Simulation summary

PBEsol gives ScYCSe (space group P63mc) an E_form of -1.21 eV/atom. PBEsol predicts that LiCuHPS4 (space group P1) has an E_form of -0.48 eV/atom. PBEsol gives Rh4PtAl5 (space group P4/mmm) an E_form of -1.05 eV/atom. HSE06 predicts that the Sc-Ni-Pt-Au compound ScNi2Pt2Au (space group Imm2) has an E_form of -0.59 eV/atom. TM predicts that the Sr-Mg-Zn compound SrMg2Zn2 (space group I4/mmm) (remark: doubtful: it includes the strain energy of another functional's geometry) has an E_form of -0.09 eV/atom. HSE06 predicts that the aluminum indium gallium phosphide Al3InGa6P10 (space group P1) has an E_form of -0.56 eV/atom. r2SCAN predicts that Al3In5P2Sb6 (space group Pm) has an E_form of -0.25 eV/atom. MACE-MPA-0 (machine-learned potential) predicts that the zirconium tantalum carbide ZrTa4C3 (space group P63/mmc) has an E_form of -0.53 eV/atom. LDA predicts that the Zr-Nb-Pd compound Zr4NbPd3 (space group P4/mmm) (remark: doubtful: it includes the strain energy of another functional's geometry) has an E_form of -0.45 eV/atom. LDA gives the tin platinum selenide Sn2PtSe6 (space group P-31m) (remark: doubtful: it includes the strain energy of another functional's geometry) an E_form of -0.38 eV/atom. LDA predicts that the Ag-Zn-Ga compound Ag2Zn3Ga2 (space group C2/m) (remark: doubtful: it includes the strain energy of another functional's geometry) has an E_form of 0.02 eV/atom. rev-vdW-DF2 predicts that ordered Cd0.75Hg0.25O (space group Pmmm) has an E_form of -0.95 eV/atom. MS-PBEl gives the Zr-Hf-Ti-Pd compound Zr3HfTi2Pd6 (space group Cmmm) an E_form of -0.66 eV/atom. rev-vdW-DF2 gives the niobium vanadium sulfide NbV3S12 (space group P1) an E_form of -0.82 eV/atom. PBEsol gives Na2PtS2 (space group Immm) an E_form of -0.87 eV/atom. PET-OMat-S (machine-learned potential) gives PdCd (space group P4/mmm) an E_form of -0.41 eV/atom.